Simulation summary

Within BEEF-vdW on rev-vdW-DF2 geometries, an ordered monolayer of the amine C4H11N (R-NH2 → RNH2*, R = butyl) on bare Mo(110) (4.09 molecules per nm², 2 per cell) (remark: this kind of calculation missed its lab check; such changes were mostly too negative) is found to have a ΔWF upon coating of -2.44 eV.
Within r2SCAN+rVV10 on rev-vdW-DF2 geometries, an ordered monolayer of the phosphonic acid C12H27O3P (R-PO(OH)2 → RPO3* + H2, R = dodecyl) on bare W(110) (4.04 molecules per nm², 2 per cell) (remark: this kind of calculation missed its lab check; such changes were mostly too negative) is found to have a ΔWF upon coating of -1.77 eV.